DFT results

Formula  Symmetry  Case  Method  Remark  Result  expt.
rock-salt vanadium monohydride  Fm-3m  -  PBEsol  without LO-TO splitting  highest zone-center phonon frequency 1047 cm⁻¹  -
TiHfSr2O6  Pmm2  -  PBEsol  doubtful  hole mass (harmonic mean over directions) 1.442 m_e  -
CdZnSe2  P3m1  -  LDA  -  mean electron effective mass 0.07 electron masses  -
Nb2TaPO10  P-4  -  PBE  doubtful: it includes the strain energy of another functional's geometry  formation energy -2.49 eV per atom  -
Cd2SSe  P-4m2  -  GW (G0W0 from LDA)  -  calculated smallest direct gap 1.448 eV  -
Y4LaN5  R-3m  +2% biaxial strain in the (0001) plane, other dimensions held  HSE06  -  calculated band gap 1.01 eV  -
AuPd6Fe  P4/mmm  -  MACE-MPA-0 (machine-learned potential)  -  elastic constant C44 82.14 GPa; Poisson's ratio (Hill average) 0.339; longitudinal speed of sound in a polycrystal 4.393 km/s; transverse speed of sound in a polycrystal 2.167 km/s; elastic Debye temperature 291.1 K  -
SnTaSr2O6  P4/mmm  -  SevenNet-l3i5 (machine-learned potential)  -  volume 14.0 Å³ per atom  -
GeSSe  P2/m  -  PBE+D3(BJ)  -  bulk modulus 39 GPa  -
V2CO  P-6m2  -  BLYP  doubtful  density of states within about 0.2 eV of the Fermi level 0.171 states/eV per atom  -
B2 FeCo  -  -  PBE  -  density 8.229 g/cm³; mean distance to the nearest neighbour 2.469 Å; lattice constant a 2.850 Å; shortest distance from Co to another atom 2.469 Å  density = 8.23 g/cm³ (wairauite, calculated from X-ray cell), a = 2.856 Å (wairauite)
W2MoTe2SSe3  -  sheet, +1.5% biaxial strain in its plane  PBE  -  mean electron effective mass 0.39 electron masses  -
CrNbSe2O10  P4  on the lattice of CrNbS2O10  PBEsol  -  mean distance to the nearest neighbour 1.708 Å; mean distance from the Se site to its 4 nearest neighbours 1.700 Å  -
SnZrHf2O8  P1  +2.4% uniaxial strain along [001]  r2SCAN  -  mean electron effective mass 1.36 electron masses  -
Ga2InAlO6  R3  on the lattice of ScInGa2O6  PBEsol  -  mean distance to the nearest neighbour 1.979 Å; mean distance from the Al site to its 6 nearest neighbours 2.004 Å  -
GaCa4LiAs4  Cm  +2.4% uniaxial strain along [001], other dimensions held  PBE  -  mean distance to the nearest neighbour 2.696 Å; shortest distance from As to its first shell of neighbours 2.481 Å; longest distance from As to its first shell of neighbours 3.126 Å  -